At the r²SCAN+rVV10 level, the band of the scissor of SiH2 bonded to two Si (one mode per cell) at the reacting site before the step Si2H5* → SiH* + SiH4(g) (at two bonded surface atoms (Si-Si2H5 and Si-H)) on otherwise H-covered Si(110) (1.3 nm² cell) (remark: not checked against measurements; this method's intensities are noisy on Si and Ge, and weak ones by twofold or more) shows an infrared intensity per cell for polarization perpendicular to the surface of 8.7 km/mol.
At the r²SCAN+rVV10 level, the band of the Hf-O stretch of OH bonded to Hf (mixed with the motion of the slab's own bonds; the highest in wavenumber of 3 such; one mode per cell) at the reacting site before the step Hf-O-H* + SiCl4 → Hf-O-SiCl3* + HCl (earlier: HfCl4 binds at O-H and loses Cl as HCl, then H2O replaces the grafted group's Cl with OH, releasing HCl (three times)) on hydroxylated α-cristobalite SiO₂(101) (single silanols, 4.9 OH/nm²) (1.6 nm² cell) (remark: not checked against measurements; less sure, as it couples to atoms that were held) shows an infrared intensity per cell for polarization perpendicular to the surface of 98 km/mol.
At the DFT-PBEsol level, the band of the symmetric N-H stretch of hydrogen-bonded NH2 bonded to N (one mode per cell) at the reacting site after the step N-MoF5* + N2H4 → N-MoF4(NHNH2)* + HF (earlier: MoF6 binds at N-H and loses F as HF; one surface proton had also moved) on (0001)-oriented β-Si₃N₄ with 6.0 NH₂ and 6.0 NH surface species per nm² (1.5 nm² cell) (remark: not checked against measurements; the product may have lower forms) shows an infrared intensity per cell for polarization perpendicular to the surface of 8.5 km/mol.
At the rev-vdW-DF2 level, the band of the rock of CH3 bonded to C (mixed with the twist of CH2 bonded to C and Zn; wag of CH2 bonded to C and Zn; the lower in wavenumber of 2 such; 2 modes per cell) at the reacting site after the step O-H* + ZnEt2 → O-ZnEt* + C2H6 on hydroxylated monoclinic HfO2(-111), with 2.3 terminal OH and 2.3 bridging OH per nm² (1.3 nm² cell) (remark: not checked against measurements; the product may have lower forms) shows an infrared intensity per cell for polarization perpendicular to the surface of 1.2 km/mol.
At the DFT-PBEsol level, the band of the skeletal bend at Al bonded to six O (mixed with the Hf-O stretch of O bonded to two Al and Hf; Al-O stretch of O bonded to two Al and Hf; one mode per cell) at the reacting site before the step O-H* + O-HfCl3* → (O)2HfCl2* + HCl (earlier: HfCl4 binds at O-H and loses Cl as HCl) on OH-terminated α-Al₂O₃(0001) with 15.3 bridging OH nm⁻² (1.4 nm² cell) (remark: not checked against measurements; rough, from few k-points) shows an absolute IR intensity A per cell (E ∥ surface, both directions summed) of 350 km/mol.
According to DFT-PBEsol, the band of the torsion of OH bonded to Zn (4 modes per cell) on ZnO(101̄0) (wurtzite, hydroxylated, terminal OH 3.0/nm², bridging OH 3.0/nm², H₂O 3.0/nm²) (1.3 nm² cell) (remark: not checked against measurements) has an infrared intensity per cell for polarization perpendicular to the surface of 0.4 km/mol.
According to r²SCAN+rVV10, the band of the Al-N stretch of NH2 bonded to Al and Hf (one mode per cell) at the reacting site after the step N-H* + Hf(NEtMe)4 → N-Hf(NEtMe)3* + HNEtMe on (101̄0) face of AlN whose topmost Al atoms each carry one NH₂ and whose topmost N atoms each carry one H (0.9 nm² cell) (remark: not checked against measurements; noisy force constants; the product may have lower forms) has an infrared intensity per cell for polarization perpendicular to the surface of 12 km/mol.
At the rev-vdW-DF2 level, the band of the symmetric Si-H stretch of SiH3 bonded to Si (2 modes per cell) at the reacting site after the step Si2H6(g) → SiH3* + SiH3* (at the two atoms of one dimer (bare Si and bare Si)) on otherwise hydrogen-passivated Si₀.₅Ge₀.₅(001)-2×1 surface (2.5 nm² cell) (remark: not checked against measurements; the product may have lower forms) shows an infrared intensity per cell for polarization perpendicular to the surface of 36 km/mol.
At the DFT-PBEsol level, the band of the skeletal bend at Mo bonded to Cl, Ge and two O (one mode per cell) at the reacting site after the step Ge-H* + MoO2Cl2 → Ge-MoO2Cl* + HCl on H/Ge(100)-(2×1) at 1 ML coverage (one H on each dimerized Ge) (1.3 nm² cell) (remark: not checked against measurements; the product may have lower forms) shows an infrared intensity per cell for polarization perpendicular to the surface of 0.2 km/mol.